First-principles data

the gas-phase conversion of Al(C2H5)3 to Al(C2H5)2Br via protonolysis by HBr with release of C2H6 was studied in ωB97X-D3(BJ), where its activation entropy at 298 K and 1 bar (from separated reactants, singlet path) equals -147.1 J/(mol K) and its zero-point contribution to the activation enthalpy (from separated reactants, singlet path) equals 4.0 kJ/mol.

Within ωB97X-D3(BJ), the SiH2Cl2 silylation of the tantalum precursor Ta((CH3)3CN)(N(CH3)2)3 in the gas phase, forming Ta((CH3)3CN)(N(CH3)2)2(SiHCl2) and releasing HN(CH3)2 is found to have an activation entropy at 298 K and 1 bar (from separated reactants, singlet path) of -173.6 J/(mol K) and a zero-point contribution to the activation enthalpy (from separated reactants, singlet path) of -0.3 kJ/mol.

Within ωB97X-D3(BJ), BBr3 + SiHCl3 → BBr2SiCl3 + HBr (silylation, gas phase) is found to have an activation entropy at 298 K and 1 bar (from separated reactants, singlet path) of -165.4 J/(mol K) and a zero-point contribution to the activation enthalpy (from separated reactants, singlet path) of -5.6 kJ/mol.

Within ωB97X-D3(BJ), the gas-phase conversion of SiH2I2 to SiH2INHN(CH3)2 via protonolysis by (CH3)2NNH2 with release of HI is found to have an activation entropy at 298 K and 1 bar (from separated reactants, singlet path) of -172.8 J/(mol K) and a zero-point contribution to the activation enthalpy (from separated reactants, singlet path) of -10.8 kJ/mol.

Within ωB97X-D3(BJ), the gas-phase protolysis MoOCl3 + (CH3)2NNH2 → MoO(CH3N(CH3)NH)Cl2 + HCl is found to have an activation entropy at 298 K and 1 bar (from separated reactants, doublet path) of -199.8 J/(mol K) and a zero-point contribution to the activation enthalpy (from separated reactants, doublet path) of -6.5 kJ/mol.

the vapor-phase protonolysis MeCpRh(chd) + CH3OH → Rh(CH3O)(chd) + MeCpH (MeCpH: 1-methylcyclopentadiene, chd: 1,3-cyclohexadiene) was studied in ωB97X-D3(BJ), where its activation entropy at 298 K and 1 bar (from separated reactants, singlet path) equals -148.7 J/(mol K) and its zero-point contribution to the activation enthalpy (from separated reactants, singlet path) equals -11.8 kJ/mol.

Within ωB97X-D3(BJ), Ti(CH3)Cl3 + SiHCl3 → Ti(SiCl3)Cl3 + CH4 (silylation, gas phase) is found to have an activation entropy at 298 K and 1 bar (from separated reactants, singlet path) of -176.2 J/(mol K) and a zero-point contribution to the activation enthalpy (from separated reactants, singlet path) of 1.9 kJ/mol.

the gas-phase protolysis SnCl4 + PH3 → Sn(PH2)Cl3 + HCl was studied in ωB97X-D3(BJ), where its activation entropy at 298 K and 1 bar (from separated reactants, singlet path) equals -126.7 J/(mol K) and its zero-point contribution to the activation enthalpy (from separated reactants, singlet path) equals -2.2 kJ/mol.

Within ωB97X-D3(BJ), the gas-phase protolysis PtH(MeCp)(CH3)2 + H2 → PtH2(MeCp)(CH3) + CH4 is found to have an activation entropy at 298 K and 1 bar (from separated reactants, singlet path) of -118.2 J/(mol K) and a zero-point contribution to the activation enthalpy (from separated reactants, singlet path) of 6.7 kJ/mol.

Within ωB97X-D3(BJ), the gas-phase insertion TaH3Cp2 + GeH2 → TaH2(GeH3)Cp2 is found to have an activation entropy at 298 K and 1 bar (from separated reactants, singlet path) of -157.3 J/(mol K) and a zero-point contribution to the activation enthalpy (from separated reactants, singlet path) of 11.5 kJ/mol.

the gas-phase conversion of Ta(CH3)2Cl2I to Ta(CH3)Cl2I2 via protonolysis by HI with release of CH4 was studied in ωB97X-D3(BJ), where its activation entropy at 298 K and 1 bar (from separated reactants, singlet path) equals -163.8 J/(mol K) and its zero-point contribution to the activation enthalpy (from separated reactants, singlet path) equals 3.2 kJ/mol.

Within ωB97X-D3(BJ), the bimolecular gas-phase abstraction step H + W(CH3)6 → W(CH2)(CH3)5 + H2 is found to have an activation entropy at 298 K and 1 bar (from separated reactants, doublet path) of -90.1 J/(mol K) and a zero-point contribution to the activation enthalpy (from separated reactants, doublet path) of -5.9 kJ/mol.